First-principles data

Calculations on Sn_Bi^{0} (next to 1 Sn and 3 Zn) in ZnSnBi2 [#160] (28-atom cell, μ_i = μ_i(pure element)) with DFT (PBE) yield a defect formation energy of 0.31 eV. Calculations on the (010) surface of Al5P2As2Sb [Imm2] (8.1 Å film) with LAK yield an electron affinity of 4.00 eV. With DFT (PBE), we obtain for the (11-20) SrMg2N2 surface [#164] (7.3-Å-thick slab) an ionization potential of 3.36 eV. With DFT (LDA), we obtain for CdZn5S6 [#156] an energy of formation of -0.85 eV per atom. With DFT (PBE), we obtain for W3GeSi5 [#44] a theoretical band gap of 0.00 eV. With rev-vdW-DF2, we obtain for WTeSe [#186] a density of 9.408 g/cm³, a mean distance to the nearest neighbour of 2.617 Å, a lattice constant a of 3.423 Å, a lattice constant c of 13.58 Å, a mean distance from Te to its 3 nearest neighbours of 2.735 Å and a mean distance from Se to its 3 nearest neighbours of 2.559 Å. Calculations on a neutral Na vacancy in NaKCl2 [R-3m] (28-atom cell, from the pure elements) with DFT (PBE) yield a defect formation energy of 4.87 eV. With PET-MAD-S 1.6 (machine-learned potential), we obtain for the (110) fluorite SrF2 surface (12.0-Å-thick slab) a surface energy of 0.66 J/m². In the lab, SrF2 (fluorite, Fm-3m) shows a surface energy of 0.42 J/m² (controlled cleavage). Calculations on a (10-10)-oriented film of GaN (ca. 8 Å thick, outermost gallium exchanged for aluminum) with PBE0@PBE yield a theoretical smallest direct gap of 3.804 eV. With hybrid DFT (HSE06), we obtain for the (010) In3AsSb2 surface [#44] (20.3-Å-thick slab) an electron affinity of 4.11 eV. With DFT (PBE), we obtain for the (010) Ga3PAsSb surface [#8] (8.2-Å-thick slab) a surface energy of 0.52 J/m². With revTPSS, we obtain for the (11-20) surface of Li4SSe [R-3m] (8.3 Å film) (remark: doubtful: it includes the strain energy of another functional's geometry) a surface energy of 0.47 J/m². Calculations on the (010) Cd2Hg3Se2Te3 surface [#8] (4.6-Å-thick slab) with PBE+D4 yield an ionization potential of 5.27 eV. Calculations on N substituting for O (next to 3 Mg and 3 Zn) in MgZnO2 [R-3m] (1 in 16) with hybrid DFT (HSE06) yield a theoretical widest gap near the Fermi level of 2.418 eV, a theoretical gap between filled and empty levels of 0.000 eV and a largest spin moment on one atom of 0.461 μB. In the lab, Mg0.5Zn0.5O (alloy) shows a band gap of 4.5 eV (film). With DFT (PBE), we obtain for the (100) surface of La2BiO2 [I4/mmm] (8.2 Å film) a work function of 2.82 eV. With DFT (PBE), we obtain for ZnScGaO4 [#74] a mean electron mass of 0.28 electron masses. With DFT (r2SCAN), we obtain for a (0001)-oriented film of WSi2 (ca. 9 Å thick, outermost silicon exchanged for tin) a work function of 3.64 eV. With DFT (PBEsol), we obtain for the (11-20) surface of NiCo2Si6 [P-3m1] (5.6 Å film) a work function of 4.90 eV. Calculations on Sr4PtAu3As4 [#194] with MACE-MPA-0 (machine-learned potential) yield a shear modulus (Hill average) of 33.16 GPa, a Young's modulus (Hill average) of 83.98 GPa, an elastic constant C11 of 132.7 GPa, an elastic constant C12 of 55.44 GPa, an elastic constant C13 of 28.62 GPa and an elastic constant C33 of 77.34 GPa. With rev-vdW-DF2, we obtain for a (110)-oriented film of LiAg2Cd (ca. 9 Å thick, outermost cadmium exchanged for lead) (remark: doubtful) a density of states within about 0.2 eV of the Fermi level of 0.384 states/eV per atom. With LDA (VWN), we obtain for SiGe2N4 [#74] (remark: doubtful: it includes the strain energy of another functional's geometry) an energy of mixing from Si3N4 and Ge3N4 in the Fd-3m structure of -9.503 meV/atom. With DFT (LDA), we obtain for Zr_Sn^{0} in Zr6AlSn [#200] (32-atom supercell) a density of states within about 0.4 eV of the Fermi level of 1.168 states/eV per atom. With SevenNet-l3i5 (machine-learned potential), we obtain for Ga_P^{0} (site 1 of 4) in In2Ga5P7 [#44] (28-atom cell, μ_i = μ_i(pure element)) a defect formation energy of 1.42 eV. Calculations on Mg4Si3GeN8 [#1] with PET-MAD-S 1.6 (machine-learned potential) yield a shear modulus (Hill average) of 105.3 GPa, a Young's modulus (Hill average) of 261.4 GPa, a highest zone-centre vibration of the computed cell of 922.8 cm⁻¹, an energy of mixing from MgGeN2 and MgSiN2 in the Pna21 structure of 2.407 meV/atom, a Poisson's ratio (Hill average) of 0.241 and a longitudinal speed of sound in a polycrystal of 9.408 km/s. Calculations on Ag_Ru (site 1 of 2) in WMoRu6 [#187] (x_Ag = 8.33%) with rVV10 yield a density of states within about 0.4 eV of the Fermi level of 0.850 states/eV per atom. Calculations on the (100) surface of CoNi2Si6 [Immm] (7.6 Å film) with DFT (LDA) yield a density of states within about 0.2 eV of the Fermi level of 0.266 states/eV per atom. Calculations on Y2TaNbO8 [P-1] with HSE06@PBE yield a theoretical band gap of 4.35 eV. With HSE06@PBE, we obtain for InAl5N6 [#12] a theoretical band gap of 4.57 eV. Calculations on the (100) RuNbO4 surface [#65] (6.5-Å-thick slab) with DFT (PBE) yield a work function of 5.19 eV. With DFT (PBE), we obtain for v_Lu^{0} in CsLuS2 [#194] (32-atom cell, μ_i = μ_i(pure element)) (remark: doubtful: it includes the strain energy of another functional's geometry) a defect formation energy of 9.39 eV. Calculations on the (110) beta-SiC surface (15.5-Å-thick slab passivated with hydrogen) with PBE+D3 yield an electron affinity of 3.36 eV. Calculations on In substituting for Sn in SnGe [Pmma] (25% In) with DFT (r2SCAN) yield a density of states within about 0.4 eV of the Fermi level of 0.147 states/eV per atom.